Calculated properties

When orthorhombic MgAl₃ON₃ in Pmn2₁ is calculated with r2SCAN, harmonic, the minimum optical phonon frequency at q = 0 (r2SCAN, imaginary given as negative) is 204 cm^-1, the highest zone-centre mode frequency from r²SCAN, neglecting LO–TO splitting is 815 cm^-1, the minimum phonon frequency at zone-boundary points that double the primitive cell (r2SCAN, imaginary shown as negative) is 129 cm^-1, the largest-magnitude imaginary frequency in the r2SCAN phonon spectrum (shown as negative, 0 if none) is 0 cm^-1, the ω_max (r2SCAN) is 935 cm^-1 and the r2SCAN phonon frequency averaged over all modes is 494 cm^-1.
When tetragonal ThSiC₂ in I-42d is calculated with r2SCAN, harmonic, the minimum optical phonon frequency at q = 0 (r2SCAN, imaginary given as negative) is 108 cm^-1, the highest zone-centre mode frequency from r²SCAN, neglecting LO–TO splitting is 728 cm^-1, the lowest r2SCAN vibrational frequency among modes that double the unit cell (negative for an imaginary mode) is -67 cm^-1, the largest-magnitude imaginary frequency in the r2SCAN phonon spectrum (shown as negative, 0 if none) is -67 cm^-1 and the ω_max (r2SCAN) is 763 cm^-1.
We ran r2SCAN, harmonic on cubic Al₂Sn₂O₇ in Fd-3m and found that its minimum optical phonon frequency at q = 0 (r2SCAN, imaginary given as negative) is 11 cm^-1, its highest zone-centre mode frequency from r²SCAN, neglecting LO–TO splitting is 778 cm^-1, its lowest r2SCAN vibrational frequency among modes that double the unit cell (negative for an imaginary mode) is -164 cm^-1, its largest-magnitude imaginary frequency in the r2SCAN phonon spectrum (shown as negative, 0 if none) is -164 cm^-1 and its ω_max (r2SCAN) is 815 cm^-1.
We ran r2SCAN, harmonic on Y2O2Te in I4/mmm and found that its minimum optical phonon frequency at q = 0 (r2SCAN, imaginary given as negative) is 66 cm^-1, its highest zone-centre mode frequency from r²SCAN, neglecting LO–TO splitting is 516 cm^-1, its lowest r2SCAN vibrational frequency among modes that double the unit cell (negative for an imaginary mode) is -37 cm^-1, its largest-magnitude imaginary frequency in the r2SCAN phonon spectrum (shown as negative, 0 if none) is -37 cm^-1 and its ω_max (r2SCAN) is 594 cm^-1.
When hexagonal Sc₂SiBSe in P-6m2 is calculated with r2SCAN, harmonic, the minimum optical phonon frequency at q = 0 (r2SCAN, imaginary given as negative) is 169 cm^-1, the highest zone-centre mode frequency from r²SCAN, neglecting LO–TO splitting is 667 cm^-1, the lowest r2SCAN vibrational frequency among modes that double the unit cell (negative for an imaginary mode) is 100 cm^-1, the largest-magnitude imaginary frequency in the r2SCAN phonon spectrum (shown as negative, 0 if none) is 0 cm^-1, the ω_max (r2SCAN) is 672 cm^-1 and the r2SCAN phonon frequency averaged over all modes is 294 cm^-1.
We ran r2SCAN, harmonic on Zn5O4S in P63/mmc and found that its minimum optical phonon frequency at q = 0 (r2SCAN, imaginary given as negative) is 31 cm^-1, its highest zone-centre mode frequency from r²SCAN, neglecting LO–TO splitting is 490 cm^-1, its lowest r2SCAN vibrational frequency among modes that double the unit cell (negative for an imaginary mode) is -127 cm^-1, its largest-magnitude imaginary frequency in the r2SCAN phonon spectrum (shown as negative, 0 if none) is -127 cm^-1 and its ω_max (r2SCAN) is 495 cm^-1.
We ran r2SCAN+rVV10, harmonic on orthorhombic ordered In₀.₂Al₀.₈N in Cmc2₁ and found that its minimum optical phonon frequency at q = 0 (r2SCAN, imaginary given as negative) is 138 cm^-1, its highest zone-centre mode frequency from r²SCAN, neglecting LO–TO splitting is 801 cm^-1, its lowest r2SCAN vibrational frequency among modes that double the unit cell (negative for an imaginary mode) is 82 cm^-1, its largest-magnitude imaginary frequency in the r2SCAN phonon spectrum (shown as negative, 0 if none) is 0 cm^-1, its ω_max (r2SCAN) is 873 cm^-1 and its r2SCAN phonon frequency averaged over all modes is 491 cm^-1.
When orthorhombic CdIn₂GeN₄ in Pmn2₁ is calculated with r2SCAN, harmonic, the minimum optical phonon frequency at q = 0 (r2SCAN, imaginary given as negative) is 86 cm^-1, the highest zone-centre mode frequency from r²SCAN, neglecting LO–TO splitting is 720 cm^-1, the lowest r2SCAN vibrational frequency among modes that double the unit cell (negative for an imaginary mode) is 66 cm^-1, the largest-magnitude imaginary frequency in the r2SCAN phonon spectrum (shown as negative, 0 if none) is 0 cm^-1, the ω_max (r2SCAN) is 734 cm^-1 and the r2SCAN phonon frequency averaged over all modes is 357 cm^-1.
When tetragonal YAuGa₆ in P4/mmm (element: Y) is calculated with r2SCAN, harmonic, the minimum optical phonon frequency at q = 0 (r2SCAN, imaginary given as negative) is 17 cm^-1, the highest zone-centre mode frequency from r²SCAN, neglecting LO–TO splitting is 266 cm^-1, the lowest r2SCAN vibrational frequency among modes that double the unit cell (negative for an imaginary mode) is 25 cm^-1, the largest-magnitude imaginary frequency in the r2SCAN phonon spectrum (shown as negative, 0 if none) is 0 cm^-1, the ω_max (r2SCAN) is 275 cm^-1 and the r2SCAN phonon frequency averaged over all modes is 126 cm^-1.
We ran r2SCAN, harmonic on Sc3ZnAl7Ge in Pmmm and found that its minimum optical phonon frequency at q = 0 (r2SCAN, imaginary given as negative) is 92 cm^-1, its highest zone-centre mode frequency from r²SCAN, neglecting LO–TO splitting is 342 cm^-1, its lowest r2SCAN vibrational frequency among modes that double the unit cell (negative for an imaginary mode) is 54 cm^-1, its largest-magnitude imaginary frequency in the r2SCAN phonon spectrum (shown as negative, 0 if none) is 0 cm^-1, its ω_max (r2SCAN) is 348 cm^-1 and its r2SCAN phonon frequency averaged over all modes is 226 cm^-1.
We ran r2SCAN, harmonic on hexagonal Li₂TaNbO₄ in P-6m2 and found that its minimum optical phonon frequency at q = 0 (r2SCAN, imaginary given as negative) is 63 cm^-1, its highest zone-centre mode frequency from r²SCAN, neglecting LO–TO splitting is 707 cm^-1, its lowest r2SCAN vibrational frequency among modes that double the unit cell (negative for an imaginary mode) is 38 cm^-1, its largest-magnitude imaginary frequency in the r2SCAN phonon spectrum (shown as negative, 0 if none) is 0 cm^-1, its ω_max (r2SCAN) is 731 cm^-1 and its r2SCAN phonon frequency averaged over all modes is 384 cm^-1.
When Cu4Mn13Al11Te32 in P-4 is calculated with r2SCAN+rVV10, harmonic, the minimum optical phonon frequency at q = 0 (r2SCAN, imaginary given as negative) is 25 cm^-1, the highest zone-centre mode frequency from r²SCAN, neglecting LO–TO splitting is 348 cm^-1, the lowest r2SCAN vibrational frequency among modes that double the unit cell (negative for an imaginary mode) is 12 cm^-1, the largest-magnitude imaginary frequency in the r2SCAN phonon spectrum (shown as negative, 0 if none) is 0 cm^-1, the ω_max (r2SCAN) is 348 cm^-1 and the r2SCAN phonon frequency averaged over all modes is 147 cm^-1.
We ran harmonic phonons (r2SCAN, with PBEsol+U's Born charges) on rhombohedral Cu₆Cr₃RhMo₄O₂₄ in R-3 and found that its minimum optical phonon frequency at q = 0 (r2SCAN, imaginary given as negative) is 94 cm^-1, its highest zone-centre mode frequency from r²SCAN, neglecting LO–TO splitting is 764 cm^-1, its lowest r2SCAN vibrational frequency among modes that double the unit cell (negative for an imaginary mode) is 80 cm^-1, its largest-magnitude imaginary frequency in the r2SCAN phonon spectrum (shown as negative, 0 if none) is 0 cm^-1, its ω_max (r2SCAN) is 764 cm^-1 and its r2SCAN phonon frequency averaged over all modes is 380 cm^-1.
We ran r2SCAN+rVV10, harmonic on trigonal ZnCl₂ in P-3m1 and found that its minimum optical phonon frequency at q = 0 (r2SCAN, imaginary given as negative) is 133 cm^-1, its highest zone-centre mode frequency from r²SCAN, neglecting LO–TO splitting is 263 cm^-1, its lowest r2SCAN vibrational frequency among modes that double the unit cell (negative for an imaginary mode) is 25 cm^-1, its largest-magnitude imaginary frequency in the r2SCAN phonon spectrum (shown as negative, 0 if none) is 0 cm^-1, its ω_max (r2SCAN) is 286 cm^-1 and its r2SCAN phonon frequency averaged over all modes is 168 cm^-1.
When cubic CdTe₂ in Pa-3 (element: Te) is calculated with r2SCAN+rVV10, harmonic, the minimum optical phonon frequency at q = 0 (r2SCAN, imaginary given as negative) is 30 cm^-1, the highest zone-centre mode frequency from r²SCAN, neglecting LO–TO splitting is 185 cm^-1, the lowest r2SCAN vibrational frequency among modes that double the unit cell (negative for an imaginary mode) is 29 cm^-1, the largest-magnitude imaginary frequency in the r2SCAN phonon spectrum (shown as negative, 0 if none) is 0 cm^-1, the ω_max (r2SCAN) is 185 cm^-1 and the r2SCAN phonon frequency averaged over all modes is 92 cm^-1.
We ran r2SCAN, harmonic on rhombohedral Ti₂Os₄ZnSi in R-3m (element: Zn) and found that its minimum optical phonon frequency at q = 0 (r2SCAN, imaginary given as negative) is 109 cm^-1, its highest zone-centre mode frequency from r²SCAN, neglecting LO–TO splitting is 326 cm^-1, its lowest r2SCAN vibrational frequency among modes that double the unit cell (negative for an imaginary mode) is 65 cm^-1, its largest-magnitude imaginary frequency in the r2SCAN phonon spectrum (shown as negative, 0 if none) is 0 cm^-1, its ω_max (r2SCAN) is 357 cm^-1 and its r2SCAN phonon frequency averaged over all modes is 199 cm^-1.